## Ta in place of one Co atom 3.8 Å below the Co/Si-terminated CoSi2(110) surface
rev-vdW-DF2 results
remark: metastable, as the impurity lies lower away from the site
Ta z-coordinate relative to the top atoms of the clean slab (positive towards vacuum): -3.21 Å
Δr(Ta) relative to the lattice site: 0.59 Å
shortest Ta–Si distance: 2.53 Å
AIM atomic charge q_Ta: 0.71 e
maximum displacement of the host atoms: 0.85 Å